## CdHgTiSe4 (space group I-4, #82)
r2SCAN meta-GGA results
energy of formation: -0.73 eV/atom

## Hf2IrPdSi2 (space group P2_1/c, #14)
HSE06 hybrid DFT results
remark: doubtful: it includes the strain energy of another functional's geometry
energy of formation: -1.16 eV/atom